Mg2In (P-1) by r²SCAN => shear modulus μ 18.9 GPa, Young's modulus E 49.8 GPa, Poisson's ratio 0.32, mass per unit volume 4.03 g/cm^3, K 45.1 GPa, universal anisotropy factor A$_{U}$ 0.24
Yb$_{2}$Ni$_{3}$B$_{6}$ (Cmmm) by r²SCAN => shear modulus μ 142 GPa, Young's modulus E 341 GPa, Poisson's ratio 0.20, mass per unit volume 8.66 g/cm^3, K 188 GPa, universal anisotropy factor A$_{U}$ 0.10
CaLaAu$_{2}$Sb$_{2}$ (P6$_{3}$/mmc) by r2SCAN+rVV10 => shear modulus μ 31.2 GPa, Young's modulus E 81.0 GPa, Poisson's ratio 0.30, mass per unit volume 8.65 g/cm^3, K 62.1 GPa, universal anisotropy factor A$_{U}$ 0.29
Y$_{6}$Ge$_{2}$AsS$_{3}$ (C2/m) by r²SCAN => shear modulus μ 55.1 GPa, Young's modulus E 134 GPa, Poisson's ratio 0.22, mass per unit volume 5.02 g/cm^3, K 79.8 GPa, universal anisotropy factor A$_{U}$ 0.38
MoNiAs$_{2}$ (P6$_{3}$/mmc) by r²SCAN => shear modulus μ 91.2 GPa, Young's modulus E 232 GPa, Poisson's ratio 0.27, mass per unit volume 8.34 g/cm^3, K 168 GPa, universal anisotropy factor A$_{U}$ 0.41
CaIn$_{2}$Sb$_{2}$ (P6$_{3}$/mmc) by r2SCAN+rVV10 => shear modulus μ 24.9 GPa, Young's modulus E 62.8 GPa, Poisson's ratio 0.26, mass per unit volume 5.38 g/cm^3, K 43.9 GPa, universal anisotropy factor A$_{U}$ 0.02
Sr$_{2}$Pt$_{6}$BAs (I4mm) by r²SCAN => shear modulus μ 48.8 GPa, Young's modulus E 130 GPa, Poisson's ratio 0.34, mass per unit volume 13.1 g/cm^3, K 132 GPa, universal anisotropy factor A$_{U}$ 0.06
EuScGe (I4/mmm) by r²SCAN => shear modulus μ 37.8 GPa, Young's modulus E 91.0 GPa, Poisson's ratio 0.20, mass per unit volume 5.82 g/cm^3, K 51.2 GPa, universal anisotropy factor A$_{U}$ 0.31
Tl2CeI6 (R-3) by r2SCAN+rVV10 => shear modulus μ 4.1 GPa, Young's modulus E 11.1 GPa, Poisson's ratio 0.35, mass per unit volume 5.61 g/cm^3, K 12.2 GPa, universal anisotropy factor A$_{U}$ 1.5
potassium electro-sodalite (K$_{4}$Al$_{3}$Si$_{3}$O$_{12}$) by r²SCAN => shear modulus μ 35.0 GPa, Young's modulus E 86.5 GPa, Poisson's ratio 0.24, mass per unit volume 2.14 g/cm^3, K 54.5 GPa, universal anisotropy factor A$_{U}$ 0.16
Ba$_{5}$In$_{6}$ (P-6m2) by r²SCAN => shear modulus μ 14.0 GPa, Young's modulus E 35.7 GPa, Poisson's ratio 0.28, mass per unit volume 5.60 g/cm^3, K 26.9 GPa, universal anisotropy factor A$_{U}$ 0.38
MgTi$_{2}$ (Cmcm) by r²SCAN => shear modulus μ 42.8 GPa, Young's modulus E 108 GPa, Poisson's ratio 0.27, mass per unit volume 3.53 g/cm^3, K 77.0 GPa, universal anisotropy factor A$_{U}$ 1.4
Zn$_{2}$SnS$_{4}$ (P-42m) by r²SCAN => shear modulus μ 28.2 GPa, Young's modulus E 71.0 GPa, Poisson's ratio 0.26, mass per unit volume 4.02 g/cm^3, K 49.2 GPa, universal anisotropy factor A$_{U}$ 1.2
SrCaCr$_{2}$O$_{8}$ (I-4m2) by r²SCAN => shear modulus μ 24.9 GPa, Young's modulus E 67.0 GPa, Poisson's ratio 0.34, mass per unit volume 3.42 g/cm^3, K 70.4 GPa, universal anisotropy factor A$_{U}$ 8.2
AgSbTe (C2/m) by r2SCAN+rVV10 => shear modulus μ 16.5 GPa, Young's modulus E 43.1 GPa, Poisson's ratio 0.30, mass per unit volume 7.10 g/cm^3, K 33.5 GPa, universal anisotropy factor A$_{U}$ 3.6
Ho$_{6}$Ni$_{2}$Sn (Immm) by r²SCAN => shear modulus μ 26.8 GPa, Young's modulus E 70.4 GPa, Poisson's ratio 0.31, mass per unit volume 9.14 g/cm^3, K 62.3 GPa, universal anisotropy factor A$_{U}$ 0.07
TaIrZn (P-62m) by r²SCAN => shear modulus μ 80.6 GPa, Young's modulus E 217 GPa, Poisson's ratio 0.35, mass per unit volume 16 g/cm^3, K 231 GPa, universal anisotropy factor A$_{U}$ 0.12
HfBi (Pmmn) by r2SCAN+rVV10 => shear modulus μ 25.3 GPa, Young's modulus E 64.2 GPa, Poisson's ratio 0.27, mass per unit volume 12 g/cm^3, K 38.3 GPa, universal anisotropy factor A$_{U}$ 2.6
MgRu$_{2}$P$_{2}$ (I4/mmm) by r²SCAN => shear modulus μ 73.7 GPa, Young's modulus E 193 GPa, Poisson's ratio 0.31, mass per unit volume 6.48 g/cm^3, K 171 GPa, universal anisotropy factor A$_{U}$ 1.2
Sr2AuIn (P4/mmm) by r²SCAN => shear modulus μ 18.7 GPa, Young's modulus E 47.9 GPa, Poisson's ratio 0.28, mass per unit volume 6.63 g/cm^3, K 36.3 GPa, universal anisotropy factor A$_{U}$ 0.59
MnIr$_{4}$ (I4/m) by r²SCAN => shear modulus μ 181 GPa, Young's modulus E 451 GPa, Poisson's ratio 0.25, mass per unit volume 19.5 g/cm^3, K 298 GPa, universal anisotropy factor A$_{U}$ 0.32
Ba2Ag3ZnSn4 (P-4m2) by r²SCAN => shear modulus μ 20.3 GPa, Young's modulus E 54.1 GPa, Poisson's ratio 0.33, mass per unit volume 7.13 g/cm^3, K 53.8 GPa, universal anisotropy factor A$_{U}$ 0.10
Mg$_{2}$CuZn$_{2}$ (Cmc2$_{1}$) by r²SCAN => shear modulus μ 43.7 GPa, Young's modulus E 108 GPa, Poisson's ratio 0.24, mass per unit volume 4.95 g/cm^3, K 67.5 GPa, universal anisotropy factor A$_{U}$ 0.22
C16H7CuN9 (P-1) by r2SCAN+rVV10 => shear modulus μ 6.3 GPa, Young's modulus E 16.5 GPa, Poisson's ratio 0.31, mass per unit volume 1.72 g/cm^3, K 11.9 GPa, universal anisotropy factor A$_{U}$ 4.6